DFT results

B₂Ir₂LuRh (space group Cmmm)
functional: r²SCAN+rVV10
magnetic moment: 0.00 Bohr magnetons per atom

Li₂NaS₄Ta (space group I4̄2m)
functional: r²SCAN
magnetic moment: 0.00 Bohr magnetons per atom

ordered Sr₀.₅Ca₃.₅Pd (space group P4mm)
functional: r²SCAN
magnetic moment: 0.00 Bohr magnetons per atom

CuHLiPt₂ (space group P4/mmm)
functional: r²SCAN
magnetic moment: 0.00 Bohr magnetons per atom

ClMg₂NaSe₂ (space group Cmc2₁)
functional: r²SCAN
magnetic moment: 0.00 Bohr magnetons per atom

Cs2Ba2CeO5 (space group C2)
functional: r²SCAN
magnetic moment: 0.00 Bohr magnetons per atom

Ba₂P₂Zn (space group Ibam)
functional: r²SCAN+rVV10
magnetic moment: 0.00 Bohr magnetons per atom

CsAlF4 (space group I41/a)
functional: r²SCAN
magnetic moment: 0.00 Bohr magnetons per atom

CoO₃V (space group P1̄)
functional: r²SCAN+U
magnetic moment: 0.00 Bohr magnetons per atom

KZn(SO4)Cl (space group P4/n)
functional: r²SCAN
magnetic moment: 0.00 Bohr magnetons per atom

marcasite-type FeP2 (space group Pnnm)
functional: r²SCAN+rVV10
magnetic moment: 0.00 Bohr magnetons per atom

AgKTe (space group P4/nmm)
functional: r²SCAN+rVV10
magnetic moment: 0.00 Bohr magnetons per atom

BaTiSe3 (space group P63/mmc)
functional: r²SCAN
magnetic moment: 0.00 Bohr magnetons per atom

Cl₆Na₂Sn (space group R3)
functional: GGA-PBEsol
magnetic moment: 0.00 Bohr magnetons per atom

ZrVGa (space group Cmcm)
functional: r²SCAN
magnetic moment: 0.00 Bohr magnetons per atom

RbPS2F2 (space group C2/c)
functional: r²SCAN+rVV10
magnetic moment: 0.00 Bohr magnetons per atom